Calculated properties

C15 TaBe₂; GGA-PBEsol; total magnetic moment per atom: 0.00 μB per atom